First-principles data

| crystal | system | method | remark | result |
|---|---|---|---|---|
| amorphous In-Zn oxide (In:Zn = 5:1) | O atom (of a hydroxyl; neighbours Zn at 2.04 Å (which has 5 O), In at 2.23 Å (5 O), In at 2.36 Å (6 O); H at 0.992 Å; 0.99 Å from the defect) at interstitial H (charge +1; as a hydroxyl; nearest metals Zn at 2.4 Å, In at 2.6 Å, Zn at 2.7 Å, In at 2.7 Å and In at 2.8 Å) | r²SCAN | such values missed their lab check; a learned potential made the glass | ¹⁷O QCC (C_Q) -4.40 MHz; EFG tensor asymmetry 0.67 |
| amorphous oxide with a metal composition of In:Ga:Zn = 1:3:2 | O atom (bonded to 1 In, 2 Ga and 1 Zn; 2.82 Å from the defect) at interstitial H (charge -1; as a hydroxyl; nearest metals Ga at 2.3 Å, Zn at 2.5 Å, Zn at 3.0 Å, In at 3.2 Å and Zn at 3.4 Å) | LAK on r2SCAN geometries | such values missed their lab check; a learned potential made the glass; metals trap two of the electrons, and in HSE06 such forms are almost never as stable as charge +1; the sign means little, as η is near 1 | ¹⁷O QCC (C_Q) -3.04 MHz |
| amorphous InGaO_x (In/Ga = 1/2) | O atom (bonded to 1 In and 3 Ga; 2.84 Å from the defect) at an O vacancy holding one H (charge -1; as H on metal; the missing O was bonded to 3 In and 1 Ga; nearest metals Ga at 1.8 Å, In at 2.2 Å, In at 2.4 Å, In at 2.7 Å and Ga at 2.8 Å) | HSE06 on r2SCAN geometries | such values missed their lab check; a learned potential made the glass; metals trap two of the electrons, and in HSE06 such forms are almost never as stable as charge +1; includes a lasting rearrangement of the glass | ¹⁷O QCC (C_Q) 4.62 MHz |
| amorphous GaZnO_x (Ga/Zn = 5/1) | O atom (bonded to 2 Ga and 1 Zn at 1.83 to 1.98 Å), defect-free, melt-quenched sample 5 | HSE06 on r2SCAN geometries | such values missed their lab check; a learned potential made the glass | ¹⁷O QCC (C_Q) 5.64 MHz |
| amorphous oxide with a metal composition of In:Ga:Zn = 2:1:1 | O atom (bonded to 1 Ga and 2 Zn; 3.14 Å from the defect) at interstitial H (charge +1; as a hydroxyl; nearest metals Ga at 2.4 Å, Ga at 2.6 Å, Ga at 2.8 Å, In at 3.1 Å and Zn at 3.1 Å) | HSE06 on r2SCAN geometries | such values missed their lab check; a learned potential made the glass | ¹⁷O QCC (C_Q) 5.39 MHz |
| amorphous InGaO_x (In/Ga = 2/1) | O atom (neighbours Ga at 1.92 Å (which has 3 O), In at 2.19 Å (6 O), In at 2.21 Å (5 O), In at 2.42 Å (6 O); 2.7 Å from the defect) at an O vacancy (charge 0; the missing O was bonded to 2 In and 2 Ga; nearest metals Ga at 1.6 Å, Ga at 1.7 Å, In at 2.6 Å, In at 2.8 Å and Ga at 3.4 Å) | HSE06 on r2SCAN geometries | such values missed their lab check; a learned potential made the glass; includes a lasting rearrangement of the glass | ¹⁷O QCC (C_Q) -3.30 MHz; EFG tensor asymmetry 0.59 |
| amorphous oxide with a metal composition of In:Ga:Zn = 2:3:1 | O atom (bonded to 3 Ga; 2.92 Å from the defect) at interstitial H (charge +1; as a hydroxyl; nearest metals Ga at 2.4 Å, Ga at 2.6 Å, In at 2.7 Å, Ga at 2.8 Å and Ga at 3.0 Å) | LAK on r2SCAN geometries | such values missed their lab check; a learned potential made the glass; the sign means little, as η is near 1 | ¹⁷O QCC (C_Q) 3.29 MHz |
| amorphous InGaO_x (In/Ga = 1/5) | O atom (bonded to 3 Ga; 3.81 Å from the defect) at interstitial H (charge +1; as a hydroxyl; nearest metals Ga at 2.5 Å, Ga at 2.6 Å, In at 2.8 Å, Ga at 2.8 Å and Ga at 2.8 Å) | LAK on r2SCAN geometries | such values missed their lab check; a learned potential made the glass; includes a lasting rearrangement of the glass | ¹⁷O QCC (C_Q) 4.71 MHz |
| amorphous Ga-Zn oxide (Ga:Zn = 2:1) | O atom (bonded to 3 Ga at 1.80 to 1.97 Å), defect-free, quenched sample 5 | r²SCAN | such values missed their lab check; a learned potential made the glass | ¹⁷O QCC (C_Q) 5.82 MHz; EFG tensor asymmetry 0.24 |
| amorphous Ga-Zn oxide (Ga:Zn = 1:2) | O atom (neighbours Zn at 1.80 Å (which has 3 O), Ga at 1.89 Å (4 O), Zn at 1.99 Å (5 O), Zn at 2.16 Å (4 O); 3.59 Å from the defect) at an O vacancy (charge +2; the missing O was bonded to 1 Ga and 3 Zn; nearest metals Zn at 2.5 Å, Zn at 2.7 Å, Zn at 2.8 Å, Zn at 2.9 Å and Ga at 3.0 Å) | HSE06 on r2SCAN geometries | such values missed their lab check; a learned potential made the glass; includes a lasting rearrangement of the glass | ¹⁷O QCC (C_Q) 3.03 MHz; EFG tensor asymmetry 0.64 |
| amorphous InZnO_x (In/Zn = 2/1) | O atom (bonded to 3 In and 1 Zn; 3.42 Å from the defect) at an O vacancy (charge +2; the missing O was bonded to 3 In; nearest metals In at 2.1 Å, In at 2.5 Å, In at 2.8 Å, Zn at 3.0 Å and Zn at 3.3 Å) | HSE06 on r2SCAN geometries | such values missed their lab check; a learned potential made the glass; includes a lasting rearrangement of the glass; the sign means little, as η is near 1 | ¹⁷O QCC (C_Q) 3.42 MHz |
| amorphous In-Ga-Zn oxide (In:Ga:Zn = 1:4:1) | O atom (bonded to 3 Ga; 3.28 Å from the defect) at an O vacancy (charge +2; the missing O was bonded to 3 In and 1 Ga; nearest metals In at 2.4 Å, In at 2.5 Å, In at 2.5 Å, Ga at 2.5 Å and Ga at 3.2 Å) | r²SCAN | such values missed their lab check; a learned potential made the glass; includes a lasting rearrangement of the glass | ¹⁷O QCC (C_Q) 3.24 MHz; EFG tensor asymmetry 0.72 |
| amorphous oxide with a metal composition of In:Ga:Zn = 2:1:3 | O atom (bonded to 2 In and 2 Zn at 2.00 to 2.16 Å), defect-free, melt-quenched sample 7 | HSE06 on r2SCAN geometries | such values missed their lab check; a learned potential made the glass | ¹⁷O QCC (C_Q) 3.09 MHz |
| amorphous InGaZnO4 of low density (5.53 g/cm³) | O atom (bonded to 3 Ga; 2.50 Å from the defect) at an O vacancy with one H 4.3 Å away (charge +1; as H on metal; the missing O was bonded to 3 Ga and 1 Zn; the metals nearest to the vacant site are Ga at 2.1 Å, Zn at 2.2 Å, Ga at 2.4 Å, Ga at 2.5 Å and Ga at 3.1 Å) | LAK on r2SCAN geometries | such values missed their lab check; a learned potential made the glass; the structure isn't a minimum in HSE06 | ¹⁷O QCC (C_Q) 5.12 MHz |
| amorphous In-Zn oxide (In:Zn = 1:3) | O atom (bonded to 1 In and 3 Zn; 3.10 Å from the defect) at an O vacancy (charge 0; the missing O was bonded to 1 In and 3 Zn; nearest metals In at 1.7 Å, Zn at 1.8 Å, Zn at 2.1 Å, Zn at 2.5 Å and In at 3.3 Å) | r²SCAN | such values missed their lab check; a learned potential made the glass; it may ionize in a larger cell | ¹⁷O QCC (C_Q) -1.88 MHz; EFG tensor asymmetry 0.58 |
| amorphous GaZnO_x (Ga/Zn = 1/5) | O atom (bonded to 1 Ga and 3 Zn at 1.88 to 2.07 Å), defect-free, melt-quenched sample 5 | r²SCAN | such values missed their lab check; a learned potential made the glass | ¹⁷O QCC (C_Q) -2.65 MHz; EFG tensor asymmetry 0.58 |